amorphous SiO2 with 4.1 OH per nm², bis(ethylcyclopentadienyl)ruthenium adsorbed on a full inhibitor layer of bis(dimethylamino)dimethylsilane (bound by SiMe2(NMe2)2 + H* → SiC4H12N* + C2H7N; 2.1 per nm²), 1.45 nm² cell
functional: transition-state theory on HSE06-D3(BJ)//r²SCAN+rVV10
remark: not checked against measurements; one patch of a glass that a learned potential made; the slab has a lower form; with estimated vibrations
Arrhenius activation energy of molecular desorption (250 °C): 0.75 eV
log10 of the rate constant of molecular desorption in s⁻¹ (150 °C): 9.3
log10 of the rate constant of molecular desorption in s⁻¹ (250 °C): 11.1
log10 of the rate constant of molecular desorption in s⁻¹ (350 °C): 12.2

oxidative addition reaction Ru(CO)$_4$ + NH$_3$ → RuH(NH$_2$)(CO)$_4$ in the gas phase
functional: ωB97X-D3(BJ)
reaction entropy at 298 K and 1 bar: -145.5 J/(mol K)
zero-point contribution to the reaction enthalpy: 2.3 kJ/mol

RP-type layered perovskite Sr$_3$Ti$_2$O$_7$, (001) film at 0% biaxial strain, space group I4/mmm
functional: HSE06 on r²SCAN+rVV10 geometries
remark: not checked against measurements
theoretical band gap: 3.47 eV

Fe (Im$\bar{3}$m), brittle cleavage along a (110) sheet of Sb solutes occupying Fe lattice sites, 4.55 Sb per nm² or 1 per 4 primitive cells of the plane, neutral cell, cut between atomic planes 1.97 Å apart
functional: PBEsol
traction (at a rigid opening of 2.2 Å): 5.40 GPa

ZnTe (F$\bar{4}$3m), tellurium vacancy at a coherent twin boundary with (111) as the twin plane, a rotation twin, charge 0
functional: PBEsol on r²SCAN geometries
remark: not checked against measurements
segregation energy (on the site nearest the fault plane, negative if bound): -0.006 eV
segregation energy (on the lowest site near the fault, negative if bound): 0.003 eV

Cu (Fm$\bar{3}$m), isolated 0.62 nm thick (111) slab, 3 atomic layers, with 9 N atoms/nm² adsorbed in an ordered layer on the top face, 300 K, current along [10-1]
functional: RPBE on rescaled r²SCAN geometries
remark: not checked against measurements
ballistic conductance per width (Fermi level shifted by -0.2 eV): 4.86 G₀/nm
ballistic conductance per width (Fermi level shifted by -0.1 eV): 5.28 G₀/nm
ballistic conductance per width (Fermi level shifted by +0.1 eV): 4.27 G₀/nm
ballistic conductance per width (Fermi level shifted by +0.2 eV): 3.83 G₀/nm

wurtzite AlN (P63mc), Si on N's site, net spin 2 μB at charge +3 and 3 μB at charge +2
functional: DD-r²SCAN
remark: one charge is never the lowest (negative U); the spin is unsure
mass-weighted displacement ΔQ between the charge states (+3/+2): 5.69 amu^½ Å
largest displacement of an atom between the charge states (+3/+2): 0.69 Å

a-InGaZnO$_4$ cooled at a rate of 3 × 10¹² K/s, Zn atom (with a share of the trapped electrons; neighbours O at 2.07, 2.12 and 2.16 Å; nearest metal Ga at 2.61 Å; 1.68 Å from the defect) at an O vacancy holding one H (charge -1; as H on metal; the missing O was bonded to 2 Ga and 1 Zn; nearest metals Ga at 1.6 Å, Zn at 1.7 Å, Ga at 2.1 Å, Ga at 3.1 Å and Zn at 3.5 Å)
functional: LAK on r²SCAN geometries
remark: such values missed their lab check; a learned potential made the glass; it may ionize in a larger cell; metals trap two of the electrons, and in HSE06 such forms are almost never as stable as charge +1; the sign means little, as η is near 1
quadrupole coupling C_Q of ⁶⁷Zn: -17.1 MHz
field-gradient asymmetry η: 0.90

W(110) (clean surface), C atom (bonded to H and 2 C, and to 2 W of the surface; one of 2 alike) of intact adsorbed (2,4-dimethylpentadienyl)(ethylcyclopentadienyl)ruthenium, coverage 0.88 per nm²
functional: RPBE ΔSCF on r²SCAN+rVV10 geometries
remark: its lab check passed, but had no case like this; partly dissociated, with a bond stretched by over 18%
core-level C 1s binding energy (from the Fermi level, calibrated to one measured line): 284.39 eV

bixbyite In$_2$O$_3$, Be atom occupying an In lattice site, C2-symmetric In site, charge -1, Be relaxed off the site
functional: HSE06
distance from Be to O (the 4th nearest O among the neighbors of Be and of its starting site): 2.91 Å
stretching force constant between Be and O (the 4th nearest O among the neighbors of Be and of its starting site): -1.1 eV/Å²
distance from Be to O (the 5th nearest O among the neighbors of Be and of its starting site): 2.95 Å
stretching force constant between Be and O (the 5th nearest O among the neighbors of Be and of its starting site): -1.0 eV/Å²
distance from Be to O (the 6th nearest O among the neighbors of Be and of its starting site): 3.20 Å
stretching force constant between Be and O (the 6th nearest O among the neighbors of Be and of its starting site): -1.0 eV/Å²

wurtzite GaN, Sc–vacancy defect pair (Sc$_\text{Ga}$–Vac$_\text{Ga}$), net spin 3 μB at charge 0 and 2 μB at charge -1
functional: HSE06
remark: the spin is unsure; such energies were too low in their lab check
vertical emission energy if radiative (electron capture at charge 0): 1.35 eV
vertical photoionization energy (electron release from charge -1): 2.40 eV
vertical emission energy if radiative (hole capture at charge -1): 0.81 eV
vertical photoionization energy (hole release from charge 0): 1.86 eV

encounter complex of Mo(CO)5 and SiH2Cl2 en route to the oxidative-addition product Mo(SiH2Cl)Cl(CO)5 in the gas phase, calculated as a singlet
functional: ωB97X-D3(BJ)
entropy at 298 K and 1 bar relative to the separated reactants: -165.5 J/(mol K)
Mo-H distance (additional bond between the two reactants): 1.77 Å
Mo-H Mayer bond order (additional bond between the two reactants): 0.44
total Hirshfeld charge on the first reactant's atoms: 0.16 e

4H-SiC (P6$_3$mc), Ta atom occupying a C lattice site, 4H polytype, quasi-cubic (k) C site, charge +1, Ta relaxed off the site, no free-carrier scattering, 1e20 defects/cm³
functional: HSE06 (partly with r²SCAN force constants) + T-matrix and Boltzmann transport
remark: the same calculation in r2SCAN missed its lab check on dopants that give free carriers; the defect's scattering is probably a little low; from a small supercell, whose images affect the defect strongly
mean phonon-defect scattering rate from the force-constant change alone (2 THz): 0.46 ns⁻¹
mean phonon-defect scattering rate from the force-constant change alone (3 THz): 2.6 ns⁻¹
mean phonon-defect scattering rate from the force-constant change alone (4 THz): 9.7 ns⁻¹
mean phonon-defect scattering rate from the force-constant change alone (6 THz): 170 ns⁻¹
mean phonon-defect scattering rate from the force-constant change alone (8 THz): 210 ns⁻¹
mean phonon-defect scattering rate from the force-constant change alone (12 THz): 160 ns⁻¹

amorphous In-Ga-Zn oxide (In:Ga:Zn = 1:2:1), In atom (with a share of the trapped electrons; neighbours O at 2.14, 2.20, 2.25, 2.26 and 2.27 Å; nearest metal Ga at 2.81 Å; 2.0 Å from the defect) at an O vacancy holding one H (charge -1; as H on metal; the missing O was bonded to 1 In, 2 Ga and 1 Zn; nearest metals Ga at 1.8 Å, In at 2.0 Å, In at 2.2 Å, Zn at 2.5 Å and In at 3.2 Å)
functional: r2SCAN
remark: not checked against measurements; a learned potential made the glass; the structure isn't a minimum in HSE06; metals trap two of the electrons, and in HSE06 such forms are almost never as stable as charge +1; without the cell's charged background, about 0.2 eV higher per unit of positive charge; with the core hole its sign may differ
initial-state In 1s binding-energy shift (relative to its element's mean in the defect-free film): -0.04 eV
initial-state In 1s binding-energy shift (relative to the same atom without the defect): 0.22 eV

INT2 for Si–Ge bond cleavage in SiH(GeH$_3$)(OH)-GeH$_3$ (SiGe cluster model) by aqueous HF$_2$⁻, 3 further explicit waters, etchant at 1 mol/L, associative path; at this point: with the bond broken and a new group on the center
functional: ωB97M-V/SMD//B3LYP-D4
Si-Ge Wiberg bond order (bond to the leaving group): 0.10
intrinsic atomic orbital charge on the central Si: 1.28 e
intrinsic atomic orbital charge on the leaving Ge: -0.35 e
Si-F Wiberg bond order (new bond): 0.57

Hf$_{0.5}$Zr$_{0.5}$O$_2$ in the polar orthorhombic Pca2_1 structure with La replacing 3.12% and Sc replacing 3.12% of the cations, charge-balanced by vacancies on 1.56% of the O sites, stress-free, one quasi-random Hf15Zr15LaScO63 cell
functional: HSE06
mean static permittivity (at fixed strain): 23.3
static permittivity along the long axis a (at fixed strain): 20.4
static permittivity along b (at fixed strain): 24.3
static permittivity along the polar axis c (at fixed strain): 25.1